| compound | space group | theory | mean atomic volume [Å3/atom] |
|---|---|---|---|
| BiNiSe | F-43m | r²SCAN+rVV10 | 21.0 |